[HSE06 on r2SCAN geometries] amorphous In-Ga-Zn-O (In:Ga:Zn = 1:4:1), O atom (bonded to 2 Ga and 2 Zn; to 1 Ga and 2 Zn without the defect; 3.75 Å from the defect) at an O vacancy holding one H (charge +1; as H on metal; the missing O was bonded to 1 In, 1 Ga and 1 Zn; nearest metals Ga at 2.1 Å, Zn at 2.1 Å, In at 2.7 Å, Ga at 2.7 Å and Zn at 3.1 Å) (remark: such values missed their lab check; a learned potential made the glass; the sign means little, as η is near 1): nuclear quadrupole coupling constant C_Q of ¹⁷O = -2.95 MHz
[r2SCAN] amorphous In-Ga-Zn-O (In:Ga:Zn = 1:2:1), O atom (bonded to 2 Ga and 1 Zn; 2.73 Å from the defect) at an O vacancy holding one H (charge -1; as H on metal; the missing O was bonded to 1 In, 1 Ga and 1 Zn; nearest metals Ga at 1.6 Å, Zn at 1.7 Å, In at 2.5 Å, Zn at 3.2 Å and Ga at 3.2 Å) (remark: such values missed their lab check; a learned potential made the glass; metals trap two of the electrons, and in HSE06 such forms are almost never as stable as charge +1; the sign means little, as η is near 1): nuclear quadrupole coupling constant C_Q of ¹⁷O = -5.00 MHz, ηQ = 0.95
[HSE06 on r2SCAN geometries] amorphous gallium-zinc oxide (1:2 Ga:Zn), O atom (bonded to 1 Ga and 2 Zn; 3.57 Å from the defect) at an O vacancy holding two H (charge +2; as one H on metal and a hydroxyl; the missing O was bonded to 1 Ga and 3 Zn; nearest metals Ga at 1.7 Å, Zn at 2.3 Å, Zn at 2.8 Å, Zn at 3.0 Å and Zn at 3.4 Å) (remark: such values missed their lab check; a learned potential made the glass): nuclear quadrupole coupling constant C_Q of ¹⁷O = -3.69 MHz
[HSE06 on r2SCAN geometries] amorphous gallium-zinc oxide (5:1 Ga:Zn), O atom (bonded to 2 Ga and 1 Zn at 1.79 to 2.01 Å), defect-free quenched configuration #3 (remark: such values missed their lab check; a learned potential made the glass; the sign means little, as η is near 1): nuclear quadrupole coupling constant C_Q of ¹⁷O = 4.19 MHz
[HSE06 on r2SCAN geometries] amorphous In-Ga-Zn-O (In:Ga:Zn = 2:3:1), O atom (bonded to 1 In, 2 Ga and 1 Zn; 2.80 Å from the defect) at an O vacancy holding one H (charge +1; as H on metal; the missing O was bonded to 2 In and 1 Ga; nearest metals Ga at 1.9 Å, In at 1.9 Å, In at 2.5 Å, Ga at 2.9 Å and Zn at 3.0 Å) (remark: such values missed their lab check; a learned potential made the glass): nuclear quadrupole coupling constant C_Q of ¹⁷O = 3.30 MHz
[LAK on r2SCAN geometries] amorphous In-Ga-Zn-O (In:Ga:Zn = 2:1:3), O atom (bonded to 1 In, 1 Ga and 1 Zn; 2.57 Å from the defect) at an O vacancy holding one H (charge -1; as H on metal; the missing O was bonded to 2 In and 1 Ga; nearest metals In at 1.9 Å, Ga at 1.9 Å, In at 2.4 Å, Zn at 2.6 Å and Zn at 3.3 Å) (remark: such values missed their lab check; a learned potential made the glass; it may ionize in a larger cell; metals trap two of the electrons, and in HSE06 such forms are almost never as stable as charge +1): nuclear quadrupole coupling constant C_Q of ¹⁷O = 4.13 MHz
[HSE06 on r2SCAN geometries] amorphous In-Ga-Zn-O (In:Ga:Zn = 1:3:6), O atom (bonded to 1 In and 3 Zn at 1.98 to 2.18 Å), defect-free quenched configuration #8 (remark: such values missed their lab check; a learned potential made the glass): nuclear quadrupole coupling constant C_Q of ¹⁷O = 5.01 MHz
[HSE06 on r2SCAN geometries] amorphous InGaZnO4 (cooled at 3 K/ps), O atom (bonded to 2 In and 2 Zn; 3.51 Å from the defect) at an O vacancy (charge 0; the missing O was bonded to 1 In, 1 Ga and 1 Zn; nearest metals Zn at 1.5 Å, In at 1.6 Å, Ga at 2.6 Å, Ga at 3.3 Å and In at 3.7 Å) (remark: such values missed their lab check; a learned potential made the glass): nuclear quadrupole coupling constant C_Q of ¹⁷O = 3.22 MHz
[LAK on r2SCAN geometries] amorphous gallium-zinc oxide (1:1 Ga:Zn), O atom (bonded to 2 Ga and 2 Zn; 3.24 Å from the defect) at an O vacancy holding two H (charge +2; as one H on metal and a hydroxyl; the missing O was bonded to 2 Ga and 1 Zn; nearest metals Ga at 1.8 Å, Zn at 2.2 Å, Ga at 2.9 Å, Zn at 3.1 Å and Ga at 3.2 Å) (remark: such values missed their lab check; a learned potential made the glass; the sign means little, as η is near 1): nuclear quadrupole coupling constant C_Q of ¹⁷O = 3.72 MHz
[HSE06 on r2SCAN geometries] amorphous indium-zinc oxide (5:1 In:Zn), O atom (bonded to 3 In; 2.69 Å from the defect) at interstitial H (charge +1; as a hydroxyl; nearest metals In at 2.6 Å, In at 2.7 Å, In at 2.8 Å, In at 2.9 Å and In at 3.1 Å) (remark: such values missed their lab check; a learned potential made the glass): nuclear quadrupole coupling constant C_Q of ¹⁷O = 5.36 MHz
[HSE06 on r2SCAN geometries] amorphous indium-gallium oxide (1:2 In:Ga), O atom (bonded to 3 Ga at 1.82 to 2.04 Å), defect-free quenched configuration #3 (remark: such values missed their lab check; a learned potential made the glass): nuclear quadrupole coupling constant C_Q of ¹⁷O = 5.37 MHz
[r2SCAN] amorphous In2O3, O atom (bonded to 4 In at 2.12 to 2.28 Å) (the higher in coupling of 2 such), defect-free, quenched sample 7 (remark: such values missed their lab check; a learned potential made the glass): nuclear quadrupole coupling constant C_Q of ¹⁷O = 2.25 MHz, ηQ = 0.24